{"formula": "non-crystalline In-Ga oxide of metal composition In:Ga = 1:5", "case": "Ga atom (bonded to 5 O; 3.00 Å from the defect) at interstitial H (charge -1; as a hydroxyl; nearest metals Ga at 2.5 Å, Ga at 2.5 Å, Ga at 2.6 Å, Ga at 2.6 Å and Ga at 3.0 Å)", "xc": "r²SCAN", "remark": "such values missed their lab check; a learned potential made the glass; metals trap two of the electrons, and in HSE06 such forms are almost never as stable as charge +1", "NQCC C_Q for Ga-71 [MHz]": 13.9, "EFG asymmetry parameter η": 0.54}
{"formula": "O vacancy near the interface of nitrided SiO2 on 4H-SiC(11-20)", "case": "z = 5.3 Å into a-SiO₂ (z = 0 at interface 1), bonding neighbors: 2 Si", "xc": "HSE", "remark": "one site in one model; shallow levels aren't counted", "most stable charge state from the VBM to the CBM of 4H-SiC [e]": 0.00}
{"formula": "amorphous mixed oxide of indium, gallium and zinc in the atomic proportions 3:2:1", "case": "In atom (bonded to 6 O at 2.11 to 2.45 Å), melt-quench model no. 7, without defects", "xc": "HSE06 on r²SCAN geometries", "remark": "such values missed their lab check, which had only other elements; a learned potential made the glass", "indium-115 quadrupolar coupling C_Q [MHz]": 98}
{"formula": "unmodified GaN (101̄0) surface", "case": "ordered monolayer of the thiol C6H6S (R-SH → RS* + H*, R = phenyl, H* on a surface anion), grafting density 4.06 molecules/nm², 2 per simulation cell", "xc": "rev-vdW-DF2", "remark": "not checked against measurements", "ΔE_rxn per molecule (vs uncoated surface + gas, negative if favourable) [eV]": -2.94, "area-normalized reaction energy with respect to the uncoated substrate and the vapor (negative values favorable) [eV/nm²]": -11.9}